First-principles data

We ran r2SCAN+rVV10 shifted to the HSE06 gap on triclinic CdGaCl4 [P-1] and found that its n(0) is 1.86, its electronic dielectric constant is 3.45, its index of refraction n for 589 nm light is 1.91, its zero-frequency electronic birefringence Δn(0) is 0.099, its birefringence at 589 nm is 0.135 and its Abbe's number is 21.

When trigonal ZnNiCoF6 [P-31c] is calculated with r2SCAN+U shifted to the HSE06 gap, the n(0) is 1.56, the electronic dielectric constant is 2.43, the index of refraction n for 589 nm light is 1.57, the zero-frequency electronic birefringence Δn(0) is 0.030, the birefringence at 589 nm is 0.031 and the Abbe's number is 64.